DFT (PBEsol) gives rhombohedral iron rhodium silicide Fe$_{3}$RhSi$_{4}$ (space group #146) (remark: without LO-TO splitting) a highest optical phonon frequency at Γ of 450 1/cm.
DFT-LDA predicts that monoclinic MeCN (space group #14) (at a pressure of 6 GPa) has an electron effective mass of 1.09 mₑ.